DFT results

Formula & Space group & Method & net Bader charge of palladium [e] \\
\hline
half-Heusler ZrPdPb & - & DFT-r2SCAN & -1.28 \\
Pd1 Tm1 Zn1 & Pnma & DFT-r2SCAN & -1.40 \\
Pd1 Sc1 Zn1 & Cmcm & DFT-r2SCAN & -1.47 \\
half-Heusler YPdSb & - & DFT-r2SCAN & -1.05 \\